Calculated properties

| crystal | space group | case | theory | remark | result |
|---|---|---|---|---|---|
| ZnEt2 adsorbed on hydroxylated α-Al2O3(1-102), with 4.1 terminal OH and 4.1 bridging OH per nm² | - | coverage 0.82 per nm², intact | HSE06-D3//r2SCAN+rVV10 | not checked against measurements | binding energy to the surface (negative if bound) -1.48 eV |
| low quartz (silica) | - | native oxygen interstitial next to substitutional zirconium on the silicon site (O_{i}–Zr_{Si}), charge +1, spin 1/2, about C1 symmetry, nucleus: Zr with 6 O at 1.89 to 2.52 Å, part of the defect, 2.32 Å from the atom with the most spin | DD-PBE0 on HSE06 geometries | - | ⁹¹Zr quadrupole coupling constant CQ -67.2 MHz; ∫(ρ↑ − ρ↓) dV over the atom's Voronoi cell -0.005 electrons |
| Mo(110) (clean) | - | band of the symmetric C-H stretch of CH3 bonded to N (one mode per cell) at the reacting site after the step NMe2* → MeN=CH2* + H* (earlier: NMe2 is adsorbed alone), 1.1 nm² surface cell | r2SCAN+rVV10 | such values missed their lab check in r2SCAN+rVV10; the product may have lower forms | harmonic wavenumber 2973 cm^-1; Morse estimate of the anharmonic vibrational wave number 2840 cm^-1; harmonic frequency ω of the deuterated analog (D for H) 2131 cm^-1 |
| AlN(10-10) with coadsorbed OH and H, one on each first-layer Al and N atom, respectively | - | Cl atom (bonded to B; accepting an H bond from O; one of 3 alike) of intact adsorbed BCl3, surface concentration Γ = 1.08 nm⁻² | PBEsol ΔSCF on r2SCAN+rVV10 geometries | not checked against measurements; the surface is metastable, as it has a lower form; a bond of the surface opens | chemical shift ΔEb of the chlorine 2p3/2 binding energy relative to chlorine bonded to boron in BCl3 vapour -3.50 eV |
| surface reaction HI_ad → H_ad + I_ad on Ru(0001) in the presence of 11.8 preadsorbed F per nm² | - | supercell area of 1.02 nm² | rev-vdW-DF2 | this method missed its lab check on clean surfaces' barriers; any barrier to entering the layer is left out | ETS relative to the gas-phase reactant 0.02 eV |
| Sn on Si's site near the interface of SiO2 on Si3N4 | - | 1.2 Å into the amorphous SiO2 from interface 2, at a site bonded to 1 N + 3 O, Fermi level at the VBM of amorphous Si3N4, against grey Sn and Si | DFT-HSE06 | one site in one model; a hybrid's energy for a metal is a doubtful reference; not checked against measurements | defect formation energy in charge state 0 4.43 eV; defect formation energy in charge state -1 7.03 eV; defect formation energy in charge state -2 9.86 eV |
| aqueous reaction S(O)2(OH)(OOH) + H16OSi10 (SMILES O[SiH]1[SiH]2[SiH2][SiH]3[SiH2][SiH]([SiH2]2)[SiH2][SiH]1[SiH2]3) → H2SO4 + H16O2Si10 (SMILES O[SiH]1O[SiH]2[SiH2][SiH]3[SiH2][SiH]([SiH2]2)[SiH2][SiH]1[SiH2]3) | - | 1 M undissociated species in pure water, implicit solvent only | LC-ωPBE-D3(BJ)/SMD//B3LYP-D4 | checked against only a few measurements | Gibbs free energy of reaction at 25 °C -513.2 kJ mol⁻¹ |
| gaseous ZrCl4(CO) | - | name: carbonyltetrachlorozirconium | binary-encounter-Bethe (BEB) theory on G0W0 levels//ωB97X-D3(BJ) | not checked against measurements | total electron impact ionisation cross-section at 100 eV 19.6 Å²; total electron impact ionisation cross-section at 200 eV 15.4 Å²; total electron impact ionisation cross-section at 500 eV 8.96 Å²; total electron impact ionisation cross-section at 1000 eV 5.41 Å² |
| Ge(100)-(2×1), with one H on each dimer atom | - | etch step (*Ge)2(*GeH)Ge(OCH3) + HCl(g) → (*Ge)2GeCl(OCH3) + *GeH2 (HCl breaking the Ge-Ge dimer bond), 1.28 nm² cell | r2SCAN+rVV10 | a proton is already shared or passed in the adsorbed state | ZPE correction to the activation energy from the adsorbed state -0.11 eV; zero-point vibrational energy (ZPVE) correction to the pre-reaction adsorption energy 0.06 eV |
| HfO2 (hafnia) | Pca21 | substitutional yttrium on the hafnium site next to substitutional tantalum on the hafnium site (Y_{Hf}–Ta_{Hf}), charge -1, spin 1/2, about C1 symmetry, nucleus: Hf with 7 O at 2.03 to 2.24 Å, 3.39 Å from the atom with the most spin | PBEsol on HSE06 geometries | the electron may be partly the host's own | ∫(ρ↑ − ρ↓) dV over the atom's Voronoi cell 0.013 electrons |
| TiN | Fm-3m | P trapped at a vacancy of Ti, P next to 3 N, including the vacancy's formation, P taken from PH3 with release of H2, removed Ti referred to the pure element | PBEsol on rescaled r2SCAN geometries | not checked against measurements | energy of solution ΔE_sol (ZPE not included) 5.72 eV; impurity solution energy after r2SCAN zero-point correction 5.55 eV |
| the gas-phase ligand exchange HfH3F + BH3 → HfH4 + BH2F | - | - | CCSD(T)//ωB97X-D3(BJ) | not checked against measurements | ΔH of reaction at 298 K 109.3 kJ mol⁻¹ |
| unmodified aluminum (111) | - | ordered monolayer of the thiol C8H18S (R-SH → RS* + ½ H2, R = octyl), 4.15 molecules/nm², 2 per cell | optB88-vdW on rev-vdW-DF2 geometries | not checked against measurements; a thicker slab binds a little more weakly | energy change per molecule on reaction of the gas with the uncoated surface (negative if energy is released) -2.08 eV |
| surface step CH2C(O)CHC(CH2)O* + O* → CH2C(O)CHC(CH)O* + OH* on the (111) face of platinum | - | - | RPBE//rev-vdW-DF2 | - | transition-state energy relative to the separately adsorbed reactants 1.64 eV |
| aqueous cleavage of the Si-Si bond of SiF-Si at a corner of a ten-atom cage cut from silicon and capped with H, as on a (111) face (a cluster model of silicon) by water (helped by NH3) | - | 3 additional explicit water molecules, 1 M etchant, associative mechanism | r2SCAN-D4/SMD//B3LYP-D4 | this method missed its lab check; no saddle was found, so a constrained structure stands in for it | ΔG‡ of TS2 (Si–Si scission, 25 °C) measured from the separated reactants 44.0 kJ mol⁻¹ |
| Si2CN4 (silicon carbodiimide nitride) | Aea2 | tungsten interstitial (W_{i}) | r2SCAN with HSE06 band edges | a lower state may be missing; spin-orbit coupling matters here, and is left out; less sure for a partly filled d or f shell; an unsure finite-size correction; the host's gap may be too narrow | (+2/+1) charge transition level above the VBM 1.10 eV; (+2/+1) charge transition level below the CBM 4.67 eV |
| amorphous phase of In-Ga-Zn-O with 5:1:6 cation stoichiometry | - | Zn atom (bonded to 4 O; 3.27 Å from the defect) at interstitial H (charge -1; as a hydroxyl; nearest metals In at 2.7 Å, Zn at 2.7 Å, Ga at 2.8 Å, Zn at 2.8 Å and Zn at 3.3 Å) | DFT-r2SCAN | such values missed their lab check; a learned potential made the glass; it may ionize in a larger cell; metals trap two of the electrons, and in HSE06 such forms are almost never as stable as charge +1 | ⁶⁷Zn NQCC (C_Q) 23.2 MHz; EFG asymmetry parameter η 0.19 |
| CF2 adsorbed on bare Au(111) | - | coverage 0.86 per nm², intact | r2SCAN+rVV10 | the real surface's reconstruction is left out | surface distortion energy 0.24 eV; deformation energy of the adsorbate 0.04 eV; adsorbate-surface interaction energy relative to the deformed fragments -1.69 eV; nonlocal dispersion contribution to the adsorption energy -0.23 eV; change in zero-point energy upon adsorption 0.07 eV; largest harmonic wavenumber of the adsorbed species 1070 cm^-1 |
| amorphous phase of In-Ga-Zn-O with 2:1:3 cation stoichiometry | - | O atom (bonded to 2 In and 2 Zn at 1.96 to 2.27 Å), undefected host, quenched structure no. 5 | HSE06 on r2SCAN geometries | such values missed their lab check; a learned potential made the glass | C_Q(¹⁷O) 3.47 MHz |
| amorphous oxide of Ga and Zn in the atomic ratio 1:5 | - | O atom (neighbours Ga at 1.98 Å (which has 4 O), Zn at 1.99 Å (4 O), Zn at 2.01 Å (4 O), Zn at 2.01 Å (4 O); 2.51 Å from the defect) at interstitial H (charge -1; as H on metal; nearest metals Zn at 1.7 Å, Ga at 1.8 Å, Zn at 2.2 Å, Zn at 3.0 Å and Zn at 3.1 Å) | LAK on r2SCAN geometries | such values missed their lab check; a learned potential made the glass; usually not the lowest form at this charge | C_Q(¹⁷O) 3.23 MHz; EFG asymmetry parameter η 0.65 |
| monoclinic zirconium dioxide | - | substitutional germanium on the zirconium site next to substitutional gallium on the zirconium site (Ge_{Zr}–Ga_{Zr}), charge 0, spin 1/2, about C1 symmetry, nucleus: Ge with 6 O at 1.87 to 2.00 Å, part of the defect, 1.88 Å from the atom with the most spin | DFT-HSE06 | a lower, rearranged state exists; the isotropic part lacks core polarization | smallest-magnitude principal value of the ⁷³Ge hyperfine tensor 10.9 MHz; intermediate-magnitude principal value of the ⁷³Ge hyperfine tensor 11.0 MHz; largest-magnitude principal value of the ⁷³Ge hyperfine tensor 11.7 MHz |
| otherwise hydrogen-covered 4H-SiC(0001) | - | reaction H(g) + CH3* → CH2* + H2(g) (abstraction by a radical) at a surface Si atom, adjacent Si-H group, surface supercell of 0.98 nm² | r2SCAN+rVV10 | this method missed its lab check on barriers | forward reaction barrier from the adsorbed state 0.33 eV; ETS − E(separated reactants) 0.25 eV; barrier for the back reaction of the adsorbed products 0.50 eV; energetic span of the reaction path, desorption included (largest rise from any state to a later one) 0.33 eV |
| interstitial H near the interface of SiO2 on Si(111) | - | 9.0 Å into the Si from interface 2, bonded to 2 Si at charge +1, bonded to 1 Si at charge -1 | DFT-r2SCAN | one site in one model; a metastable level in HSE06; the same calculation in HSE06 missed its lab check | (+1/0) charge transition level above the Si VBM 0.61 eV; (0/-1) charge transition level above the Si VBM 0.57 eV |
| fluorinated hexagonal (wurtzite) ZnO(10-10) with a surface F density of 11.9 nm⁻² | - | surface O atom (bonded to 2 Zn, and to B of the adsorbate; 1.8 Å below the adsorbate-free surface's top heavy atom) beside reacted B2H6 (rearranged), surface concentration Γ = 0.75 nm⁻² | r2SCAN on r2SCAN+rVV10 geometries | the surface is metastable, as it has a lower form; other products may be lower | ground-state partial charge on O from Bader analysis -1.43 e; Bader charge on O in the core-hole state, including the charge of the hole -0.86 e |
| clean (110)-oriented GaAs surface | - | surface Ga atom (bonded to 3 As, and to C of the adsorbate; 0.1 Å below the adsorbate-free surface's top heavy atom) beside reacted GaEt3 (split into C4H10Ga (on As) and C2H5 (on Ga)), surface concentration Γ = 0.74 nm⁻² | PBEsol ΔSCF on r2SCAN+rVV10 geometries | its lab check passed, but had no case like this; its calibration, in a metal, may not carry over; other products may be lower | EB(Ga 2p3/2) (adsorbate-free surface E_vac = 0, calibrated to one experimental line) 1121.29 eV |
| wet-etch step in which HF in water breaks the Si-O bond of the SiO2 cluster model Si(OH)2F-OSiH3 | - | 6 additional explicit water molecules, 1 M etchant, associative mechanism | r2SCAN-D4/SMD//B3LYP-D4 | this method missed its lab check | Gibbs free energy of activation ΔG‡ at 25 °C for the greatest climb from the reactants or any previously reached minimum 32.4 kJ mol⁻¹; log10 of the Eyring rate constant per bond (s⁻¹) at 25 °C and 1 M etchant 7.1 |
| polar orthorhombic (Pca21) ZrO2 with Ce on 12.5% of the cation sites | - | (001)-oriented film at -2% epitaxial strain, biaxial, one Zr28Ce4O64 special quasirandom structure, uniform switching through the t-phase | DFT (LDA) | not checked against measurements | switching barrier Eb 16.1 meV per formula unit; energy difference between the reversed and initial states at fixed dopant positions 5.2 meV per formula unit; c-axis spontaneous polarization, half the polarization change on switching 52.7 μC cm⁻² |
| amorphous oxide of In and Ga in the atomic ratio 3:1 | - | O atom (neighbours Ga at 1.87 Å (which has 4 O), Ga at 2.12 Å (5 O), In at 2.16 Å (4 O), In at 2.38 Å (5 O); 2.46 Å from the defect) at interstitial H (charge -1; as H on metal; nearest metals In at 1.9 Å, In at 2.0 Å, Ga at 2.7 Å, In at 3.2 Å and In at 3.2 Å) | DFT-r2SCAN | not checked against measurements; a learned potential made the glass; usually not the lowest form at this charge; includes a lasting rearrangement of the glass; without the cell's charged background, about 0.2 eV higher per unit of positive charge; with the core hole its sign may differ | O 1s BE shift (initial state only) vs. mean O BE of the defect-free film 0.24 eV; initial-state ΔBE(O 1s) vs. the same atom without the defect -0.30 eV |
| GaP (gallium phosphide) | - | substitutional gold on the gallium site (Au_{Ga}), spin-1/2 center with charge -1, near-Cs symmetry | PBEsol on HSE06 geometries | - | total spin-up minus spin-down population of the Au atoms 0.19 electrons; total spin-up minus spin-down population of the Ga atoms 0.13 electrons; total spin-up minus spin-down population of the P atoms 0.69 electrons |
| reaction of H2O2 with Zr(OH)3–OZr(OH)3 (model compound for ZrO2) in water that cleaves the Zr–O linkage but not the reagent's O–O bond | - | 3 additional explicit water molecules, 1 M etchant, pathway in which the metal first binds the incoming group | ωB97M-V/SMD//B3LYP-D4 | this method missed its lab check; the metal has fewer neighbors than in many solids, so may react far more easily than its film; the metal may hold too few waters; ωB97M-V's barriers on metals are below measured ones; forms with a further bridge, which can be much lower, were left out | log10 of the Eyring rate constant per bond (s⁻¹) at 25 °C and 1 M etchant 3.4 |
| rutile germania | P42/mnm | substitutional nitrogen on the oxygen site (N_{O}), total magnetization (μB): 1 for q = 0, 0 for q = -1 | DFT-HSE06 | such values missed their lab check | luminescence band width at 0 K for capture of a hole by the defect with charge -1 0.63 eV |
| a-Si:H (10% H, H12Si108 cell) | - | reaction Si-H + NH3 → Si-NH2 + H2 of one molecule with one Si-H bond, at one 1.5 Å bond picked as typical, with the attacked Si bonded to H at 1.50, Si at 2.33, Si at 2.35 and Si at 2.48 Å, and the leaving H to 1 Si, before the molecule comes | r2SCAN+rVV10 | a learned potential made the glass | Bader charge on Si at the site of attack 0.65 e; QTAIM charge of the leaving H atom -0.62 e |